Calculated properties

## an O vacancy near the interface of orthorhombic HfO2(100) on amorphous Al2O3, 1.9 Å into the amorphous Al2O3 from interface 2, at a site bonded to 3 Al
r²SCAN results
remark: one site in one model; a metastable level in HSE06; not converged with the cell's size; the same calculation in HSE06 missed its lab check
ε(+1/0) − E$_{VBM}$ (orthorhombic HfO$_{2}$): 2.35 eV